Simulation summary

- Ni3Ti-type Pt3Ti, (0001)-oriented surface, slab: large: the study of adsorption in BEEF-vdW (on RPBE's structures) σ_BEEF-vdW(ΔE_ads(H)) 0.12 eV, standard deviation σ_BEEF of the binding energy of adsorbed CO 0.27 eV, BEEF-vdW ensemble spread of the difference between the H* and CO* binding energies 0.17 eV
- CsNiPd3Te2 (Amm2): r2SCAN meta-GGA ρ_calc 7.32 g/cm³, energy relative to the most stable decomposition products 85 meV/atom, cohesive energy 3.59 eV/atom, total density of states (TDOS) at EF 0.44 per eV per atom
- orthorhombic lead monoxide (Cmcm): r2SCAN meta-GGA ρ_calc 8.02 g/cm³, energy relative to the most stable decomposition products 11 meV/atom, cohesive energy 4.04 eV/atom [experimental value: PbO (phase not stated): density = 9.5 g/cm³ (given as specific gravity); PbO (red, P4/nmm): cohesive energy = 3.4214 eV per atom (0 K)]
- Mo12FeSi3 (Pmmm): r2SCAN meta-GGA ρ_calc 9.16 g/cm³, energy relative to the most stable decomposition products 16 meV/atom, cohesive energy 5.62 eV/atom, total density of states (TDOS) at EF 0.49 per eV per atom
- tetragonal HfSc2Te2 (I4/mmm): r²SCAN+rVV10 modulus of elasticity in shear 31 GPa, Young's modulus 74 GPa
- triclinic BeCu2SeSiTe3 (P1): r2SCAN meta-GGA magnetization M 0.00 μ_B/atom
- HfTiTaC2N (P63mc): r2SCAN meta-GGA atomic volume 11.0 Å3/atom
- rhombohedral Ca7O27Sb8 (R3m): HSE06 hybrid DFT formation energy -2.03 eV/atom